r2SCAN+rVV10 gives the etch step *WOF2 + *F → WOF3(g) (the W is an adatom, and takes F from the terrace) on W(110) with a terrace F coverage of 3.5 nm⁻² (1.13 nm² cell) a tungsten-fluorine distance in the transition-state geometry, for the bond that forms of 2.74 angstrom, a W-F distance at the transition state, a bond that the reaction breaks, shorter of two of 2.48 angstrom, a W–F distance at the saddle point, longer of two bonds broken by the reaction of 4.15 angstrom and a lower bound on the magnitude of the transition-state imaginary frequency of 212 cm^-1. r2SCAN+rVV10 predicts that the reaction WF6 → WF5* + F* (dissociative adsorption) on Mo(110)-(2×1)-O surface (0.5 ML, threefold hollow sites) (1.12 nm² cell) (remark: a structure isn't fully relaxed) has a TS bond length of the W–F bond that is cleaved of 2.74 angstrom and a lower bound on the TS imaginary frequency of 22 cm^-1. r2SCAN+rVV10 predicts that the reaction WF4* → WF3* + F* (further dissociation; following WF6 → WF5* + F* and then WF5* → WF4* + F*; the grafted W is bonded to three Ru of the surface) on bare Ru(0001) facet (1.01 nm² cell) has a TS bond length of the W–F bond that is cleaved of 2.62 angstrom and a lower bound on the TS imaginary frequency of 183 cm^-1. r2SCAN+rVV10 gives the reaction WF6 → WF5* + F* on pristine TiN(100) (1.16 nm² cell) a dTS(W–F) of the bond cleaved in the reaction of 2.82 angstrom, a lower limit of the transition-state imaginary frequency of 136 cm^-1 and a zero-point energy difference between the transition state and the separated reactants of 0.00 eV.